First-principles data

- gas-phase reaction GeEtCl3 → GeEtCl2 + Cl: PBE0-D3(BJ) Ge-Cl distance to the leaving ligand in the reactant 2.137 Å, total Wiberg-Mayer bond order to the leaving ligand 0.88, relaxed force constant of the bond that breaks 250 N/m, Bader charge on the leaving ligand in the reactant -0.54 e, electronic dissociation energy to unrelaxed fragments 398 kJ/mol
- gas-phase reaction GeCl4 → GeCl3 + Cl: PBE0-D3(BJ) Ge-Cl distance to the leaving ligand in the reactant 2.113 Å, total Wiberg-Mayer bond order to the leaving ligand 0.90, relaxed force constant of the bond that breaks 276 N/m, Bader charge on the leaving ligand in the reactant -0.50 e, electronic dissociation energy to unrelaxed fragments 371 kJ/mol
- gas-phase reaction GeCl3(NEtMe) → GeCl2(NEtMe) + Cl: PBE0-D3(BJ) Ge-Cl distance to the leaving ligand in the reactant 2.146 Å, total Wiberg-Mayer bond order to the leaving ligand 0.83, relaxed force constant of the bond that breaks 235 N/m, Bader charge on the leaving ligand in the reactant -0.54 e, electronic dissociation energy to unrelaxed fragments 378 kJ/mol
- gas-phase reaction GeCl3(OSiH3) → GeCl2(OSiH3) + Cl: PBE0-D3(BJ) Ge-Cl distance to the leaving ligand in the reactant 2.120 Å, total Wiberg-Mayer bond order to the leaving ligand 0.88, relaxed force constant of the bond that breaks 266 N/m, Bader charge on the leaving ligand in the reactant -0.52 e, electronic dissociation energy to unrelaxed fragments 385 kJ/mol
- gas-phase reaction GeCl3(OH) → GeCl2(OH) + Cl: PBE0-D3(BJ) Ge-Cl distance to the leaving ligand in the reactant 2.121 Å, total Wiberg-Mayer bond order to the leaving ligand 0.88, relaxed force constant of the bond that breaks 264 N/m, Bader charge on the leaving ligand in the reactant -0.52 e, electronic dissociation energy to unrelaxed fragments 382 kJ/mol